DFT results

| Compound | Symmetry | System | Method | Remark | Defect formation enthalpy ΔH_f [eV] |
|---|---|---|---|---|---|
| Pt2S3 | R-3m, #166 | neutral platinum vacancy (3-fold site), 40-atom cell, Pt-rich | rMS-RPBEl | doubtful: it includes the strain energy of another functional's geometry | 2.27 |
| Al3As3In2P2 | Cm, #8 | neutral phosphorus vacancy (next to 2 Al and 2 In), 30-atom cell, from the pure elements | r²SCAN | doubtful | 3.56 |
| CaSe5Sn4 | Immm, #71 | neutral tin vacancy (site 2 of 2), 30-atom cell, from the pure elements | rev-vdW-DF2 | doubtful: it includes the strain energy of another functional's geometry | 1.23 |
| Cr2CuO4 | Fd-3m, #227 | neutral native oxygen interstitial, 28-atom cell, from the pure elements | SOGGA | doubtful: it includes the strain energy of another functional's geometry | 1.74 |
| AgHfPt2 | P4/mmm, #123 | neutral platinum-on-hafnium antisite, 32-atom cell, from the pure elements | MACE-MPA-0 (machine-learned potential) | - | 2.89 |
| Cd7S7TeZn | R3m, #160 | neutral cadmium vacancy (site 6 of 7), 48-atom cell, from the pure elements | GGA-PBEsol | - | 3.55 |
| Co2CuRu | P4/mmm, #123 | neutral cobalt vacancy, 32-atom cell, from the pure elements | GGA-PBEsol | - | 1.46 |
| ClO3ScSr2 | P4/nmm, #129 | neutral interstitial copper atom, 28-atom cell, from the pure elements | GGA-PBEsol | - | 4.04 |
| MoSe4Te4W3 | P-6m2, #187 | neutral molybdenum-on-tungsten antisite (next to 3 Se and 3 Te), 48-atom cell, from the pure elements | rev-vdW-DF2 | doubtful: it includes the strain energy of another functional's geometry | -0.56 |
| Pd8PtSr3 | C2/m, #12 | neutral platinum-on-palladium antisite (6-fold site), 36-atom cell, from the pure elements | r²SCAN | - | -0.10 |
| Hf6NS | P-31c, #163 | neutral nitrogen vacancy, 32-atom cell, from the pure elements | PET-OMAD-S (machine-learned potential) | - | 4.37 |
| Ti2Ge | P4/nmm | neutral H interstitial, 24-atom cell, Ti-rich | optB86b-vdW | doubtful: it includes the strain energy of another functional's geometry | -0.66 |